First-principles data

Calculations on Au2Ag3Pd3 in No. 99 with GGA-PBEsol yield a mass density of 13.60 g/cm³, an average nearest-neighbor distance ⟨dNN⟩ of 2.792 Å, a cell length a of 3.976 Å, a c of 8.011 Å and an average of the 12 shortest interatomic distances from the Pd site of 2.801 Å.